Computed values

1. alpha-IrV, -0.5% uniaxial strain along [100]: SG4 mean magnitude of the group velocity on the Fermi surface 2.705 10⁵ m/s, energy relative to the unstrained structure 0.264 meV per atom, uniaxial stress σ (positive in tension) -1.434 GPa
2. ordered Mg0.5Zn0.5O (space group P-4m2): LDA average volume per atom 11.3 Å3/atom
3. Pb2SeS3 (space group Fmm2): BEEF-vdW (remark: doubtful: the cell and its end members may not have kept one structure) E_mix (ref. PbSe2 and PbS2, both I4/mcm) 11.59 meV per atom
4. Al2BPAs2 (space group P3m1), +1% biaxial strain in the (0001) plane: MACE-MPA-0 (machine-learned potential) average volume per atom 19.7 Å3/atom